ScInS3 (space group No. 36) (wavelength: 1550) was studied in at 1550 nm, r²SCAN carried to HSE06's gap by Miller's rule, where its largest phase-matched effective d at 1550 nm equals 10.68 pm/V, its phase-matched d²/n³ at 1550 nm equals 7.42 pm²/V², its powder's d at 1550 nm equals 9.45 pm/V and its largest d for like polarisations at 1550 nm equals 13.47 pm/V.